DFT-r2SCAN predicts that hexagonal Cs₃Mo₂O₇Br in No. 194 has an energy spacing of the two uppermost valence bands of 0.00 eV.
DFT-r2SCAN gives tetragonal Sr₅Mg₄In in No. 123 a L* (CIELAB colour) of 82, a CIE a* of -6, a CIELAB yellow-blue coordinate b* of 3 and a C* (CIELAB color) of 6.